DFT results

Within HSE06 + SOC, holes in the valence band of C₁₆H₁₆I₂O₁₄Zn₂ (space group C2) (remark: The holes are so heavy that they may hop rather than move in bands, which the calculation assumes) is found to have a Seebeck coefficient at 900 K (doping 1e+18 per cm³) of 718 μV/K, a Seebeck coefficient at 900 K (doping 1e+19 per cm³) of 520 μV/K, a Seebeck coefficient at 900 K (doping 1e+20 per cm³) of 320 μV/K and a Seebeck coefficient at 900 K (doping 1e+21 per cm³) of 111 μV/K. Holes in the valence band of La₂OSeF₂ (space group R3̄m) was studied in r2SCAN + SOC, where its Seebeck coefficient at 900 K (doping 1e+18 per cm³) equals 692 μV/K, its Seebeck coefficient at 900 K (doping 1e+19 per cm³) equals 494 μV/K, its Seebeck coefficient at 900 K (doping 1e+20 per cm³) equals 300 μV/K and its Seebeck coefficient at 900 K (doping 1e+21 per cm³) equals 136 μV/K. Holes in the valence band of ScBi₃Se₆ (space group P2₁/m) was studied in r2SCAN + SOC (remark: The undoped crystal's own electrons and holes change the coefficient by 10 μV/K or more up to 10¹⁹ per cm³ at 600 K and up to 10²⁰ at 900 K, and the second set's often at heavier doping and lower temperature too. Those values, of which some even have their sign reversed, hang on the gap, and on giving electrons and holes the same relaxation time. r2SCAN usually makes a gap too narrow. HSE06 gives these bands a gap of 0.56 eV), where its Seebeck coefficient at 900 K (doping 1e+18 per cm³) equals -94 μV/K, its Seebeck coefficient at 900 K (doping 1e+19 per cm³) equals -2 μV/K, its Seebeck coefficient at 900 K (doping 1e+20 per cm³) equals 213 μV/K and its Seebeck coefficient at 900 K (doping 1e+21 per cm³) equals 98 μV/K. Conduction-band electrons in alpha-YDS (space group P1̄) was studied in r2SCAN + SOC, where its Seebeck coefficient at 900 K (doping 1e+18 per cm³) equals -614 μV/K, its Seebeck coefficient at 900 K (doping 1e+19 per cm³) equals -417 μV/K, its Seebeck coefficient at 900 K (doping 1e+20 per cm³) equals -228 μV/K and its Seebeck coefficient at 900 K (doping 1e+21 per cm³) equals -83 μV/K. Within r2SCAN + SOC, conduction-band electrons in ZnBa₂AsN (space group P2₁/m) (remark: The undoped crystal's own electrons and holes change the coefficient by 10 μV/K or more up to 10¹⁹ per cm³ at 900 K, and the second set's often at heavier doping and lower temperature too. Those values hang on the gap, and on giving electrons and holes the same relaxation time. r2SCAN usually makes a gap too narrow. HSE06 gives these bands a gap of 1.31 eV) is found to have a Seebeck coefficient at 900 K (doping 1e+18 per cm³) of -154 μV/K, a Seebeck coefficient at 900 K (doping 1e+19 per cm³) of -496 μV/K, a Seebeck coefficient at 900 K (doping 1e+20 per cm³) of -317 μV/K and a Seebeck coefficient at 900 K (doping 1e+21 per cm³) of -129 μV/K. Holes in the valence band of rocksalt neodymium antimonide was studied in r2SCAN + SOC (remark: The undoped crystal's own electrons and holes change the coefficient by 10 μV/K or more up to 10²¹ per cm³ at 300 K, up to 10²¹ at 600 K and up to 10²¹ at 900 K, and the second set's often at heavier doping and lower temperature too. Those values, of which some even have their sign reversed, hang on the overlap, and on giving electrons and holes the same relaxation time. r2SCAN can close a real gap. In the DFT code and without spin-orbit coupling, HSE06 gives these bands no gap), where its Seebeck coefficient at 900 K (doping 1e+18 per cm³) equals -20 μV/K, its Seebeck coefficient at 900 K (doping 1e+19 per cm³) equals -19 μV/K, its Seebeck coefficient at 900 K (doping 1e+20 per cm³) equals -16 μV/K and its Seebeck coefficient at 900 K (doping 1e+21 per cm³) equals 29 μV/K. Within r2SCAN + SOC, holes in the valence band of Sn₂CdBeAs₄ (space group I4̄2m) (remark: The undoped crystal's own electrons and holes change the coefficient by 10 μV/K or more up to 10¹⁹ per cm³ at 600 K and up to 10²⁰ at 900 K, and the second set's often at heavier doping and lower temperature too. Those values, of which some even have their sign reversed, hang on the gap, and on giving electrons and holes the same relaxation time. r2SCAN usually makes a gap too narrow. HSE06 gives these bands a gap of 0.60 eV) is found to have a Seebeck coefficient at 900 K (doping 1e+18 per cm³) of -120 μV/K, a Seebeck coefficient at 900 K (doping 1e+19 per cm³) of 36 μV/K, a Seebeck coefficient at 900 K (doping 1e+20 per cm³) of 244 μV/K and a Seebeck coefficient at 900 K (doping 1e+21 per cm³) of 111 μV/K. Within r2SCAN + SOC, holes in the valence band of Ga₂Te₅ (digallium pentatelluride) (space group Cc) (remark: The undoped crystal's own electrons and holes change the coefficient by 10 μV/K or more up to 10¹⁹ per cm³ at 900 K, and the second set's often at heavier doping and lower temperature too. Those values hang on the gap, and on giving electrons and holes the same relaxation time. r2SCAN usually makes a gap too narrow. HSE06 gives these bands a gap of 1.11 eV) is found to have a Seebeck coefficient at 900 K (doping 1e+18 per cm³) of 142 μV/K, a Seebeck coefficient at 900 K (doping 1e+19 per cm³) of 494 μV/K, a Seebeck coefficient at 900 K (doping 1e+20 per cm³) of 321 μV/K and a Seebeck coefficient at 900 K (doping 1e+21 per cm³) of 128 μV/K.